Calculated properties

Task: estimate the r2SCAN+rVV10 result for the (01$\bar{1}$2) surface plane of rhombohedral ordered Ag$_{3}$Sn$_{1.5}$Ge$_{2}$Si$_{1.5}$P$_{6}$ (R3) (remark: may be polar).
Answer: surface energy γ 1.02 J/m²

Q: What does Boltzmann equation in PET-OMat, on a structure that the potential relaxed and DFT didn't give for Cu2InMoO4 (R-3m) (temperature: 300)?
A: The relative coherence contribution to the lattice thermal conductivity at 300 K (BTE, machine-learned potential) is 0.77 %, the fraction of the scattering of heat-carrying phonons arising from four-phonon (4ph) processes at 300 K in a Boltzmann transport calculation with a machine learning interatomic potential (MLIP) is 8.4 %, the cutoff MFP giving half of the total lattice thermal conductivity at 300 K by the BTE with a machine-learned force field is 113.9 nm, the MLIP lattice thermal conductivity in the a direction at 300 K from the phonon BTE is 17.77 W/(m·K), the BTE-calculated LTC along the b axis at 300 K using a machine-learning force field (MLFF) is 17.77 W/(m·K) and the phonon thermal conductivity along the c axis at 300 K from the BTE with an ML potential is 26.08 W/(m·K).

Task: estimate the DFT-r2SCAN result for rhombohedral Lu$_{2}$W$_{3}$O$_{12}$ (R$\bar{3}$c).
Answer: magnetic moment per atom 0.00 μ_B/atom

Q: What does DFT-r2SCAN give for the (010) surface plane of monoclinic PtSi$_{2}$P$_{2}$ (C2/c)?
A: The work function is 5.23 eV.

Task: estimate the DFT-HSE06 result for hexagonal SiC (P6$_{3}$).
Answer: calculated energy gap 3.28 eV
Experimentally, SiC (phase not stated) has a band gap of 3.25 eV.

Task: estimate the DFT-r2SCAN result for the (20$\bar{2}$1) surface plane of hexagonal BaPt$_{3}$Zn$_{2}$ (P6/mmm).
Answer: work function 3.50 eV

Task: estimate the DFT-r2SCAN result for the (201) surface plane of orthorhombic Li$_{2}$Rh$_{2}$H$_{3}$ (Cmmm).
Answer: surface energy γ 1.20 J/m²

Q: What does Boltzmann equation in PET-MAD, on a structure that the potential relaxed and DFT didn't give for Cu2MoO4 (Pbcn) (temperature: 300)?
A: The isotropic average of the lattice thermal conductivity κ$_{l}$ at 300 K from MLP-based BTE calculations is 2.75 W/(m·K), the largest eigenvalue of the κ$_{l}$ tensor at 300 K (MLIP + BTE) is 4.11 W/(m·K), the lowest directional lattice thermal conductivity at 300 K from the Boltzmann transport equation with a machine-learning interatomic potential is 1.41 W/(m·K), the max-to-min anisotropy ratio of the phonon thermal conductivity at 300 K from BTE calculations with a machine-learned force field is 2.91, the average isotopically pure lattice thermal conductivity at 300 K (BTE, machine-learning potential) is 2.78 W/(m·K) and the average phonon linewidth as a percentage of frequency at 300 K from a BTE calculation with a machine learning potential (MLP) is 3.05 %.

Q: What does r2SCAN, for the best-conducting or the mean polarisation give for Lu5Zr2TiN8 (C2/m)?
A: The lowest plasmon energy ħω_p (highest-conductivity or averaged polarization) is 1.95 eV.

Q: What does DFT-r2SCAN give for tetragonal Ba$_{2}$SrAu$_{2}$Al$_{2}$O$_{5}$ (I4/mmm)?
A: The density is 7.64 g/cm^3, the E$_{hull}$ (compound itself excluded from the hull) is 141 meV per atom and the cohesive energy (E$_{coh}$) is 5.34 eV/atom.

Task: estimate the DFT-PBEsol result for Fe3NiP10Se2 (P-1).
Answer: bulk modulus B 153 GPa

Q: What does Boltzmann equation in the hybrid HSE06 give for 3R-YCuO$_{2}$ (temperature: 300)?
A: The direction-averaged lattice thermal conductivity κ$_{lat}$ at 300 K from the HSE06 phonon BTE is 27.54 W/(m·K), the smallest principal value of the lattice thermal conductivity tensor at 300 K (HSE06) is 22.8 W/(m·K), the max/min LTC anisotropy at 300 K (DFT-HSE06 + BTE) is 1.62, the mode-averaged relative phonon linewidth ⟨Γ/ω⟩ (HSE06 + BTE, 300 K) is 1.55 % and the relative coherence contribution to the lattice thermal conductivity at 300 K (BTE, HSE06) is 0.37 %.

Q: What does optB86b-vdW give for CsPt2S3 (R-3m)?
A: The magnetic moment per atom is 0.00 μ_B/atom.

Task: estimate the r2SCANh result for SnGeTe2 (Cm).
Answer: volume per atom 30.6 Å3/atom

Task: estimate the DFT-r2SCAN result for orthorhombic ZnBe$_{2}$O$_{3}$ (Cmc2$_{1}$) (temperature: 300).
Answer: lattice thermal conductivity along the most conductive direction at 300 K (BTE, r2SCAN) 34.16 W/(m·K), average lattice thermal conductivity κ$_{L}$ at 300 K without isotope scattering (Boltzmann transport equation, r2SCAN) 33.36 W/(m·K), fractional four-phonon contribution to the inverse lifetime of heat-carrying phonons at 300 K from Boltzmann transport theory at the r2SCAN level 3.5 %, phonon mean free path at 50% cumulative lattice thermal conductivity at 300 K (BTE, r2SCAN) 286.6 nm, κ$_{L}$ along a at 300 K (BTE, r2SCAN) 29.23 W/(m·K) and κ$_{L}$ along b at 300 K (r2SCAN, phonon BTE) 32.89 W/(m·K)

Q: What does r2SCAN with independent particles and HSE06's gap give for LaMgZnNbN4 (Cc)?
A: The polarization anisotropy of the absorption onset is 0.11 eV, the ion-clamped dielectric constant within the independent-particle approximation (IPA) is 6.33, the photovoltaic efficiency limit for an absorber thickness of 500 nm is 2.1 % and the α(589 nm) is 0.00 per μm.